## amorphous TiO2 with 4.1 OH per 100 Å² of surface, H2O adsorbed on a full inhibitor layer of butanethiol (bound by BuSH + OH* → C4H9S* + H2O; 2.7 per nm²), slab cell with a surface area of 1.46 nm²
transition-state theory on optB88-vdW//r2SCAN+rVV10 results
remark: r2SCAN+rVV10 missed its lab check on layers' densities and losses; one patch of a glass that a learned potential made
Arrhenius parameter E_a of molecular desorption at 250 °C: 0.66 eV
common logarithm of k_des in s⁻¹ for the molecularly adsorbed species leaving intact at 150 °C: 8.0
common logarithm of k_des in s⁻¹ for the molecularly adsorbed species leaving intact at 250 °C: 9.5
common logarithm of k_des in s⁻¹ for the molecularly adsorbed species leaving intact at 350 °C: 10.5
common logarithm of k_des in s⁻¹ for the molecularly adsorbed species leaving intact at 450 °C: 11.2

## an isolated pair of neutral Rh and Sb atoms, lowest electronic state found, head-on collision, by centre-of-mass energy
scalar-relativistic MP2 results
remark: not checked against measurements; far from CCSD(T), as second order isn't enough
turning-point distance for a collision energy of 1 eV: 1.827 Å
turning-point distance for a collision energy of 3 eV: 1.770 Å
turning-point distance for a collision energy of 10 eV: 1.645 Å